First-principles data

## titanium monoselenide (TiSe) in Pnma, orthorhombic, +1.6% uniaxial strain parallel to [100]
DFT (PBEsol) results
longest Se–X distance (X = first-shell neighbor): 2.706 Å
average strain perpendicular to the loading direction: -0.656 %

## ordered K2LiAs0.5P0.5 in Amm2, orthorhombic, (001)-plane biaxial strain: +3%, cell clamped out of plane
optB88-vdW results
energy difference ΔE with respect to the unstrained lattice: 6.967 meV/atom
mean in-plane stress σ_∥ (positive = tensile): 1.171 GPa

## Nb1 O4 Ti1 in P4/mmm, tetragonal, -0.8% uniaxial strain parallel to [001]
DFT (PBEsol) results
magnetization M: 0.2 Bohr magnetons per atom

## Cd1 Pb1 in P-6m2, hexagonal
DFT (PBEsol) results
N(E) within ~0.2 eV of E_F: 0.453 states/eV per atom

## germanium phosphide (GeP), nanosheet
DFT (PBEsol) results
electron effective mass m*: 0.25 m0

## Co1 Ru1 in R-3m, rhombohedral
PET-OMat-S (machine-learned potential) results
enthalpy of formation: 0.2 eV per atom

## SnSi5 in P21/m, -1% biaxial strain in the (001) plane
DFT (r2SCAN) results
energy difference ΔE with respect to the unstrained lattice: 2.586 meV/atom
mean in-plane stress σ_∥ (positive = tensile): -1.900 GPa

## Br1 I5 Pb3 in P3m1, trigonal
rVV10 results
lowest q = 0 optical phonon frequency ν_opt (minus sign if imaginary): 15.11 cm^-1